compound & case & functional & remark & result \\
\hline
am-InGaZnO$_{4}$ & O atom (bonded to 2 Ga and 1 Zn; 2.89 Å from the defect) at an O vacancy holding two H (charge 0; as two H on metals; the missing O was bonded to 1 Ga and 2 Zn; nearest metals Zn at 1.5 Å, Zn at 2.7 Å, Zn at 2.8 Å, Zn at 3.5 Å and Ga at 3.5 Å) & LAK on r2SCAN geometries & such values missed their lab check; a learned potential made the glass; the structure isn't a minimum in HSE06; includes a lasting rearrangement of the glass & NQCC C_Q for ¹⁷O 4.71 MHz \\
a-SiO$_{2}$ with a Si-CH$_{3}$ coverage of 4.1 nm⁻² & reaction Mo(CO)6 → Mo(CO)5* + CO, surface cell area 1.45 nm², p = 10 Pa & transition-state theory on rev-vdW-DF2//r2SCAN+rVV10 & this method missed its lab check on sticking probabilities; may include the release of crowding strain; one patch of a glass that a learned potential made; the slab may have a lower form & lg(r$_{net}$ / s⁻¹) per site, competing pathways excluded, T = 150 °C -10.6; lg(r$_{net}$ / s⁻¹) per site, competing pathways excluded, T = 250 °C -8.4; lg(r$_{net}$ / s⁻¹) per site, competing pathways excluded, T = 350 °C -6.9; lg(r$_{net}$ / s⁻¹) per site, competing pathways excluded, T = 450 °C -5.8 \\